Q: What does DFT (PBEsol) give for TaNbNi in Fmmm?
A: The formation energy from the elements is -0.22 eV per atom.

Q: What does DFT (PBEsol) give for Ni5CuGe2 in R-3m?
A: The formation energy from the elements is -0.25 eV per atom.

Task: estimate the hybrid DFT (HSE06) result for Tl3PoF in Pm-3m.
Answer: formation energy from the elements -0.83 eV per atom

Q: What does PET-MAD-S 1.6 (machine-learned potential) give for Ga5N2PAs2 in R3m?
A: The formation energy from the elements is -0.24 eV per atom.

Task: estimate the r2SCAN+rVV10 result for Y4Ag2ZnGa in R-3m.
Answer: formation energy from the elements -0.45 eV per atom

Task: estimate the hybrid DFT (HSE06) result for NaScTe2 in R-3m.
Answer: formation energy from the elements -1.40 eV per atom

Q: What does DFT (PBEsol) give for Pb2Ge4SeTe5 in C2/m?
A: The formation energy from the elements is -0.19 eV per atom.

Q: What does DFT (PBEsol) give for Mn3Co5Pt2 in P3m1 (remark: doubtful: the run may have ended in a false, metastable or unconverged electronic or spin state)?
A: The formation energy from the elements is 0.10 eV per atom.